{"formula": "CH3CO* → CH2CO* + H* on Ru(10-15)", "xc": "RPBE//rev-vdW-DF2", "activation energy (E_a) relative to the adsorbed reactant state [eV]": 0.69}
{"formula": "β-Si3N4 (0001) surface with NH2 and NH densities of 6.0 and 6.0 nm⁻², respectively", "case": "reaction N-H* + N-SiH2(NHtBu)* → (N)2SiH2* + tBuNH2 (later ligand exchange; following N-H* + SiH2(NHtBu)2 → N-SiH2(NHtBu)* + tBuNH2; the grafted Si is bonded to one NH of the surface), 1.50 nm² slab cell", "xc": "rev-vdW-DF2//r2SCAN+rVV10", "remark": "not checked against measurements", "energy change of reaction, final state = separated products [eV]": 0.62, "reaction energy, final state = products on the surface before desorption [eV]": 0.36, "ΔE_des of the gaseous product [eV]": 0.26}
{"formula": "gas-phase reaction AlH3(N(CH3)3) → AlH2(N(CH3)3) + H", "xc": "a collision-limit estimate on r2SCAN-D4//PBE0-D3(BJ) with Lindemann falloff", "remark": "not checked against measurements", "log10 of the upper-bound rate coefficient in s⁻¹ (300 °C, 100 Pa N2 buffer gas)": -14.9}
{"formula": "the reaction MoF6(g) + 7/2 SiH3N(CH3)2(g) → MoSi2(s) + 3/2 SiF4(g) + 7/2 CH3NCH2(g) + 7 H2(g)", "xc": "ωB97M(2) with measured sublimation enthalpies and rev-vdW-DF2's formation energy of the solid", "remark": "the same calculation in ωB97M-V missed its lab check", "ΔH_r at 298 K [eV]": -5.05}
{"formula": "methylated amorphous SiO2 (a model of SiOCH), with 2.8 Si-CH3 and 1.4 OH per nm²", "case": "reaction O-H* + Ru(EtCp)2 → O-Ru(EtCp)* + EtCpH (Ru(EtCp)2 = bis(ethylcyclopentadienyl)ruthenium) at a full inhibitor layer of (dimethylamino)dimethyl(octyl)silane (bound by SiMe2(nOct)(NMe2) + H* → SiC10H23* + C2H7N; 0.7 per nm²), 1.45 nm² cell, gas at 10 Pa", "xc": "transition-state theory on rev-vdW-DF2//r2SCAN+rVV10", "remark": "not checked against measurements; one patch of a glass that a learned potential made; the slab may have a lower form; with estimated vibrations", "lg(r_net / s⁻¹) per site, competing pathways excluded, T = 150 °C": -25.9, "lg(r_net / s⁻¹) per site, competing pathways excluded, T = 250 °C": -20.2, "lg(r_net / s⁻¹) per site, competing pathways excluded, T = 350 °C": -16.3}
{"formula": "gaseous RuF(CO)4", "case": "name: tetracarbonylfluororuthenium", "xc": "ωB97M-V without VV10//ωB97X-D3(BJ)", "remark": "not checked against measurements", "electronic contribution to the mean static polarizability [Å^3]": 14.3}
{"formula": "Ni–I bond in gas-phase NiI", "xc": "B2GP-PLYP-D3(BJ)//ωB97X-D3(BJ)", "remark": "not checked against measurements; includes a large, rough spin-orbit shift", "bond cleavage energy at 0 K [eV]": 2.91}
{"formula": "hydroxylated α-Al2O3(0001), with 15.3 bridging OH per nm²", "case": "reaction O-H* + SiMe2(NMe2)2 → O-SiMe2(NMe2)* + HNMe2 (first ligand exchange), 1.37 nm² cell", "xc": "HSE06-D3(BJ)//r2SCAN+rVV10", "remark": "not checked against measurements", "reactant adsorption energy (negative if bound) [eV]": -0.91, "energy change on going from the separated reactants to the separated products [eV]": -1.04, "energy of reaction from isolated reactants to adsorbed products, before any product desorbs [eV]": -1.56, "ΔE_des of the gaseous product [eV]": 0.51}
{"formula": "CH3CHOH* → CH3CHO* + H* on W(110)", "xc": "harmonic transition-state theory on r2SCAN+rVV10//rev-vdW-DF2", "remark": "the same calculation in rev-vdW-DF2 missed its lab check on barriers", "log10 of the forward rate constant in s⁻¹ at 200 °C": 9.1, "log10 of the forward rate constant in s⁻¹ at 300 °C": 9.7, "log10 of the forward rate constant in s⁻¹ at 400 °C": 10.2, "300 °C reverse rate constant per site at unit coverages, log10(k/s⁻¹)": -4.4}
{"formula": "Ruddlesden-Popper Sr3Ti2O7", "case": "(001) film clamped to the lattice of SrRuO3, space group I4/mmm, the ideal Ruddlesden-Popper cell's axes a ≤ b", "xc": "DFT-PBEsol", "remark": "the same calculation in PBEsol on the r2SCAN+rVV10 structure missed its lab check", "electronic dielectric constant along a": 5.52, "ion-clamped dielectric constant along b": 5.52, "optical-frequency dielectric constant for E ∥ c": 5.27}
{"formula": "cleavage of the Ga–P bond by HF in water for the Ga(OH)2(H2O)-PH2 cluster model of GaP", "case": "no further explicit waters, etchant at 1 mol/L, a path on which the metal first binds the new group", "xc": "ωB97M-V/C-PCM//B3LYP-D4", "remark": "this method missed its lab check; the change with temperature is unreliable; the metal has fewer neighbors than in many solids, so may react far more easily than its film; the metal may hold too few waters; ωB97M-V's barriers on metals are below measured ones", "lg(k/s⁻¹) per bond from Eyring theory at 80 °C and c(etchant) = 1 mol/L": 0.6}
{"formula": "CH4 adsorbed on Si(110), with one H on each top Si atom", "case": "coverage 0.80 per nm², intact", "xc": "r2SCAN+rVV10", "minimum non-bonding separation of adsorbate C from surface Si [Å]": 3.92, "maximum change in C–H bond length upon adsorption [Å]": 0.001}
{"formula": "B2 ScAl", "case": "r2SCAN-relaxed structure", "xc": "r2SCAN + Boltzmann transport with a constant mean free path", "remark": "not checked against measurements", "[ρ(B) − ρ(0)]/ρ(0) (orbital, B ⊥ J, mean of three axes, Bλ = 100 T nm) [%]": 0.29, "[ρ(B) − ρ(0)]/ρ(0) (orbital, B ⊥ J, mean of three axes, Bλ = 1000 T nm) [%]": 26, "longitudinal orbital MR ratio [ρ(B) − ρ(0)]/ρ(0) at Bℓ = 100 T nm, three-axis mean [%]": 0.006, "longitudinal orbital MR ratio [ρ(B) − ρ(0)]/ρ(0) at Bℓ = 1000 T nm, three-axis mean [%]": 0.17}
{"formula": "B at the Σ5 (001) twist grain boundary in fcc Rh", "case": "0.72 nm² per solute atom", "xc": "DFT-PBEsol", "remark": "the same calculation in r2SCAN missed its lab check", "minimum segregation energy over all sites, relative to an interstitial site in bulk Rh (negative if bound) [eV]": -1.10}
{"formula": "GeSi3", "sg": "No. 115", "case": "lithium atom occupying a silicon lattice site, at the 2g position of the ordered alloy, a site surrounded by 2 Si and 2 Ge atoms at 2.38 Å on average", "xc": "DD-RSH-CAM", "remark": "a charge may not be stable; this method missed its lab check", "(0/-1) acceptor level above the valence band [eV]": 0.57, "(0/-1) acceptor level below the conduction band [eV]": 0.32, "(-1/-2) double acceptor level above the valence band [eV]": 0.74, "(-1/-2) double acceptor level below the conduction band [eV]": 0.16}
{"formula": "low-density amorphous InGaZnO4 (5.24 g/cm³)", "case": "O atom (bonded to 2 In, 1 Ga and 1 Zn; 3.09 Å from the defect) at an O vacancy holding one H (charge -1; as H on metal; the missing O was bonded to 2 In and 1 Ga; nearest metals In at 1.6 Å, In at 2.0 Å, In at 2.9 Å, In at 3.5 Å and Ga at 3.5 Å)", "xc": "LAK on r2SCAN geometries", "remark": "such values missed their lab check; a learned potential made the glass; metals trap two of the electrons, and in HSE06 such forms are almost never as stable as charge +1", "NQCC C_Q for ¹⁷O [MHz]": 1.75}
{"formula": "rutile TiO2 with 2 Sc for Ti and 2 F for O in 8 formula units", "case": "lowest arrangement found, stress-free, space group P1, the ideal rutile cell's axes a ≤ b", "xc": "r2SCAN+rVV10", "remark": "this method missed its lab check; the cell is polar, so this may be a frozen ferroelectric's response; undoped rutile TiO2 comes out much too soft", "wavenumber of the soft transverse optical phonon polarised along a [cm-1]": 88, "b-axis soft-mode frequency [cm-1]": 88, "frequency of the soft mode polarized along c [cm-1]": 266, "fraction of the a-axis ionic permittivity due to the soft mode": 0.15, "soft-mode fraction of the ionic dielectric constant along b": 0.12, "soft-mode fraction of the ionic dielectric constant along c": 0.31}
{"formula": "aqueous cleavage of the Si-Si bond of SiH(OH)-SiH2 in the ring SiH(OH)(SiH2)3 (a cluster model of amorphous silicon) by F⁻", "case": "microsolvated by 3 extra waters, 1 mol/L etchant, associative route", "xc": "ωB97M-V/C-PCM//B3LYP-D4", "remark": "this method missed its lab check; the change with temperature is unreliable", "lg(k/s⁻¹) per bond from Eyring theory at 80 °C and c(etchant) = 1 mol/L": 6.5}
{"formula": "diamond-cubic germanium", "case": "substitutional gallium impurity", "xc": "DD-RSH-CAM + a hydrogenic model with r2SCAN's band mass", "remark": "an unsure finite-size correction; spin-orbit coupling matters here, and is left out; this method missed its lab check", "(0/-1) acceptor level above the valence band [eV]": 0.01, "(0/-1) acceptor level below the conduction band [eV]": 0.70, "expt.": "Ge (Fd-3m): defect level above the valence band = 10.8 meV (for Ga, acceptor, ground state); Ge (diamond, Fd-3m): defect level above the valence band = 0.011 eV (for Ga, acceptor)"}
{"formula": "amorphous In-Ga-Zn oxide (In:Ga:Zn = 5:1:3)", "case": "O atom (bonded to 3 In and 1 Zn at 1.93 to 2.28 Å) (the lower in coupling of 2 such), defect-free, quenched sample 1", "xc": "DFT (r2SCAN)", "remark": "such values missed their lab check; a learned potential made the glass", "NQCC C_Q for ¹⁷O [MHz]": 1.29, "EFG tensor asymmetry": 0.27}
{"formula": "OOH* → OH* + O* on Cu(111)", "xc": "r2SCAN+rVV10//rev-vdW-DF2", "remark": "the same calculation in rev-vdW-DF2 missed its lab check", "activation energy (E_a) relative to the adsorbed reactant state [eV]": 0.02}
{"formula": "Si–N bond cleavage by HF together with H3O⁺ in the silicon nitride cluster model Si(NH2)(OH)2-NH2 in aqueous solution", "case": "1 M pre-complexed etchant, +3 explicit H2O, associative route", "xc": "DLPNO-CCSD(T)/CBS//B3LYP-D4 plus ωB97M-V/SMD solvation", "remark": "this method missed its lab check; the change with temperature is unreliable; ωB97M-V's Si-N barriers are far below those from measured etch rates", "log10 of the pseudo-first-order Eyring rate constant per bond in s⁻¹ at 80 °C and 1 mol/L preassociated etchant": 5.7}
{"formula": "[Ce(C2H3O2)(OH)(H2O)5]⁺(aq)", "case": "distorted dodecahedral, doublet, ligand bound by 2 carboxyl O; ligand, in any protonation state: acetate", "xc": "B3LYP-D4/C-PCM with no outer waters", "O-H bond distance (most positive H) [Å]": 0.970, "E_ZPE [kJ mol⁻¹]": 466.4, "coordination number of Ce": 8}
{"formula": "chlorinated monoclinic HfO2(-111), with 9.2 Cl per nm²", "case": "reaction Hf(C2H5)4* → Hf vacancy + Hf(C2H5)4(g) at a top Hf atom (originally bonded to 4 O and 3 Cl), 1.31 nm² cell", "xc": "HSE06-D3(BJ)//r2SCAN+rVV10", "remark": "not checked against measurements; includes the strain of a crowded layer; may include a rearrangement of the surface", "E_des of the etch product [eV]": 1.64}
{"formula": "M-phase (P21/c) ZrO2 (-101) film with 8 layers of metal ions and vacuum on both sides", "case": "NH3 uptake: 1 per 35 Å² per face", "xc": "r2SCAN+rVV10", "remark": "the same calculation in HSE06 missed its lab check; sensitive to the arrangement of H; the k-mesh can miss a band edge", "ionisation energy from the bulk band edge (mean of both faces) [eV]": 5.62}
{"formula": "self-trapped holes (a peroxide at charge +2) in amorphous In-Ga oxide (In:Ga = 1:5)", "case": "on atoms within a few Å of an O site at the top of the valence band, originally bonded to Ga at 1.77 Å, Ga at 1.81 Å", "xc": "DD-PBE0", "remark": "a learned potential made the glass; not checked against measurements, and a related check on crystals missed; a single hole may be bound too weakly; one site in one model", "defect correlation energy U_eff [eV]": -0.48}
{"formula": "CoSi2 (cobalt disilicide)", "sg": "No. 225", "case": "germanium atom occupying a silicon lattice site, element-rich limits at μ_i = μ_i(pure element) or where a vacancy formation energy reaches zero, other compounds neglected", "xc": "PBEsol on r2SCAN geometries", "remark": "not checked against measurements", "defect formation energy of dissolved Ge, Co-rich chemical potentials, bulk Ge reference [eV]": -0.12, "defect formation energy of dissolved Ge, Si-rich chemical potentials, bulk Ge reference [eV]": 0.74}
{"formula": "NH3 + I → NH2 + HI reaction with all species adsorbed on N/Ti-terminated TiN(100)", "xc": "harmonic transition-state theory on rev-vdW-DF2", "remark": "this method missed its lab check on barriers; a lower minimum lies just before the saddle", "log₁₀(k_1/s⁻¹), forward step, per site with θ = 1 for each adsorbed reactant, T = 200 °C": -6.4, "log₁₀(k_1/s⁻¹), forward step, per site with θ = 1 for each adsorbed reactant, T = 300 °C": -3.0, "log₁₀(k_1/s⁻¹), forward step, per site with θ = 1 for each adsorbed reactant, T = 400 °C": -0.6}
{"formula": "w-ZnO:Mg with Mg at 66.7% of cation sites", "case": "(0001) epitaxial film, -1% biaxial strain, alloy modeled by one Mg32Zn16O48 SQS, polarization reversal of 48 formula units along the lowest path found without constraints", "xc": "r2SCAN+rVV10", "volume per cation site (TS) [Å^3]": 23.60, "c/a ratio in the transition-state geometry": 1.625, "calculated electronic band gap (at the transition state) [eV]": 2.93}
{"formula": "RhSi (rhodium silicide)", "sg": "No. 62", "case": "freestanding 0.32-nm-thick (001)-oriented thin film, 4 atomic planes, both surfaces ending in Si 0.93 Å above the adjacent Rh plane as cut", "xc": "PBEsol on rescaled r2SCAN geometries", "remark": "the relaxation wasn't fully converged; functionals differ widely on its moments", "maximum atomic magnetic moment [μB]": 0.00}
{"formula": "amorphous multicomponent oxide with In, Ga and Zn cations in a mole ratio of 1:1:2", "case": "O atom (bonded to 1 Ga and 2 Zn; 3.76 Å from the defect) at interstitial H (charge -1; as a hydroxyl; nearest metals Zn at 2.4 Å, Ga at 2.6 Å, Ga at 2.7 Å, Zn at 3.0 Å and Ga at 3.0 Å)", "xc": "LAK on r2SCAN geometries", "remark": "such values missed their lab check; a learned potential made the glass; metals trap two of the electrons, and in HSE06 such forms are almost never as stable as charge +1", "NQCC C_Q for ¹⁷O [MHz]": 4.29}
{"formula": "CH3N(CH2)CHCN(CH2)CH3 adsorbed on Ni-terminated δ-Ni2Si(100) (axes b < a < c)", "xc": "rev-vdW-DF2", "shortest C–Ni bond length between adsorbate and surface [Å]": 1.91, "d_max(C-N) within the adsorbate [Å]": 1.47, "carbon–carbon bond length in the adsorbate [Å]": 1.44}